Within DFT (PBE), orthorhombic LiVMoO6 (Ama2, No. 40) is found to have a calculated density of 1.50 g cm⁻³, an E_compound − E_competing phases of 17 meV/atom and a cohesive energy of 5.74 eV atom⁻¹.